Simulation summary

the reaction acac* → CH3C(O)CC(CH3)O* + H* on Al-terminated RuAl(100) (acac: acetylacetonate) was studied in r²SCAN+rVV10//rev-vdW-DF2 (remark: the same calculation in rev-vdW-DF2 missed its lab check), where its reaction barrier measured from the adsorbed reactant equals 0.82 eV. initially bare wurtzite ZnO(101̄0) after O → 2 Br substitution of 6.0 O per nm² (1.34 nm^2 surface supercell) was studied in r²SCAN+rVV10 (remark: from a provisional projection), where its initial mean ICOHP of intact Zn–O backbonds, surface Zn later bonded to 1 added Br equals -2.14 eV and its ICOHP_avg,after of retained Zn–O back bonds for surface Zn coordinated by 1 added Br equals -2.04 eV.